Calculated properties

Compound  Symmetry  Functional  Result
CuInAl4S8  R3m  r²SCAN  powder d_eff 7.13 pm/V; maximum SHG coefficient d for parallel pump and harmonic polarizations 10.7 pm/V; Miller δ 0.046 pm/V
monoclinic B3Ca5FO9  Cm  r²SCAN  powder d_eff 0.82 pm/V; maximum SHG coefficient d for parallel pump and harmonic polarizations 1.20 pm/V; Miller δ 0.143 pm/V
monoclinic ordered AgGaTe0.5S1.5  C2  r²SCAN  powder d_eff 31.6 pm/V; maximum SHG coefficient d for parallel pump and harmonic polarizations 55.8 pm/V; Miller δ 0.140 pm/V
hexagonal CuEr3S7Si  P63  r²SCAN  powder d_eff 3.09 pm/V; maximum SHG coefficient d for parallel pump and harmonic polarizations 6.92 pm/V; Miller δ 0.015 pm/V
orthorhombic Ba2BiMgSb  Cmc21  r²SCAN  powder d_eff 12.1 pm/V; maximum SHG coefficient d for parallel pump and harmonic polarizations 20.9 pm/V; Miller δ 0.021 pm/V
chalcopyrite In0.5Al0.5As  I-42d  r²SCAN  powder d_eff 53.6 pm/V; maximum SHG coefficient d for parallel pump and harmonic polarizations 73.2 pm/V; Miller δ 0.079 pm/V
orthorhombic Bi3GaS6  Cmc21  r²SCAN  powder d_eff 27.2 pm/V; maximum SHG coefficient d for parallel pump and harmonic polarizations 38.2 pm/V; Miller δ 0.027 pm/V
cubic ordered In0.25Al0.75P  P-43m  r²SCAN  powder d_eff 20.8 pm/V; maximum SHG coefficient d for parallel pump and harmonic polarizations 28.4 pm/V; refractive index 2.801; Miller δ 0.065 pm/V
SrGe4O9  P321  r²SCAN  powder d_eff 0.10 pm/V; maximum SHG coefficient d for parallel pump and harmonic polarizations 0.15 pm/V; Miller δ 0.010 pm/V
tetragonal AgGeInSe4  I-4  r²SCAN  powder d_eff 61.3 pm/V; maximum SHG coefficient d for parallel pump and harmonic polarizations 83.7 pm/V; Miller δ 0.189 pm/V
orthorhombic K2O3Pb  Cmc21  r²SCAN  powder d_eff 4.31 pm/V; maximum SHG coefficient d for parallel pump and harmonic polarizations 7.15 pm/V; Miller δ 0.301 pm/V
Ca4TbO(BO3)3  Cm  r²SCAN  powder d_eff 1.48 pm/V; maximum SHG coefficient d for parallel pump and harmonic polarizations 2.20 pm/V; Miller δ 0.176 pm/V
Ag2GaAlTe4  I-4  r²SCAN  powder d_eff 82.4 pm/V; maximum SHG coefficient d for parallel pump and harmonic polarizations 113 pm/V; Miller δ 0.181 pm/V
rhombohedral BiO3Sc  R3c  r²SCAN  powder d_eff 7.63 pm/V; maximum SHG coefficient d for parallel pump and harmonic polarizations 9.26 pm/V; Miller δ 0.088 pm/V
hexagonal Ba4F14Zn3  P-62m  r²SCAN  powder d_eff 0.18 pm/V; maximum SHG coefficient d for parallel pump and harmonic polarizations 0.26 pm/V; Miller δ 0.064 pm/V
tetragonal Ag2Ba2F2SeTe  P4mm  r²SCAN  powder d_eff 3.14 pm/V; maximum SHG coefficient d for parallel pump and harmonic polarizations 3.73 pm/V; Miller δ 0.038 pm/V
SrYCoO4  I4mm  r²SCAN  powder d_eff 15.2 pm/V; maximum SHG coefficient d for parallel pump and harmonic polarizations 18.0 pm/V; Miller δ 0.135 pm/V
monoclinic Ga2Te3  Cc  r²SCAN  powder d_eff 149 pm/V; maximum SHG coefficient d for parallel pump and harmonic polarizations 293 pm/V; Miller δ 0.208 pm/V
rhombohedral AgNO3  R3m  r²SCAN  powder d_eff 5.87 pm/V; maximum SHG coefficient d for parallel pump and harmonic polarizations 8.79 pm/V; Miller δ 0.486 pm/V
tetragonal ordered Ba1.5Sr0.5CaMoO6  P-4m2  r²SCAN  powder d_eff 0.22 pm/V; maximum SHG coefficient d for parallel pump and harmonic polarizations 0.31 pm/V; Miller δ 0.006 pm/V
orthorhombic La2SSe2  Cmc21  r²SCAN  powder d_eff 13.7 pm/V; maximum SHG coefficient d for parallel pump and harmonic polarizations 22.2 pm/V; Miller δ 0.057 pm/V
wurtzite-stannite Ag2S4SiZn  -  r²SCAN  powder d_eff 6.35 pm/V; maximum SHG coefficient d for parallel pump and harmonic polarizations 14.2 pm/V; Miller δ 0.057 pm/V
triclinic As2IrSi3  P1  r²SCAN  powder d_eff 124 pm/V; maximum SHG coefficient d for parallel pump and harmonic polarizations 290 pm/V; Miller δ 0.030 pm/V
orthorhombic BiInO3  Pna21  r²SCAN  powder d_eff 4.62 pm/V; maximum SHG coefficient d for parallel pump and harmonic polarizations 9.79 pm/V; Miller δ 0.053 pm/V